Simulation summary

Task: estimate the optB88-vdW result for Zn replacing Al in RuCuAl<sub>4</sub> (#123) (3.12% Zn).
Answer: electronic DOS in a window of about ±0.4 eV centered on the Fermi energy 0.369 states/eV per atom

Q: What does PBEsol give for Cr replacing Re in Re<sub>2</sub>B (#140) (1 in 16)?
A: The electronic DOS in a window of about ±0.4 eV centered on the Fermi energy is 0.480 states/eV per atom.

Task: estimate the PBE result for HfTiO4 (P-421m).
Answer: calculated smallest direct gap 2.490 eV

Q: What does PBEsol give for P replacing Si (next to 2 C) in CSi<sub>3</sub> (#115) (1 in 24)?
A: The lattice parameter a is 3.416 Å, the c is 4.971 Å, the average nearest-neighbor distance at the 2-coordinate dopant site is 1.929 Å and the volume change per atom is -0.343 %.